First-principles data

a single Pd adatom on monolayer 1T-ZrS2 by r²SCAN+rVV10 -> d_min(adatom–S) at the lowest-energy adsorption site 2.35 Å, elevation above the unadsorbed surface's outermost atom at the energetically lowest site 0.66 Å, Bader charge in the most favourable adsorption site 0.04 e, Hirshfeld spin moment (absolute value) of the adsorbed atom at its global-minimum adsorption site 0.00 μ_B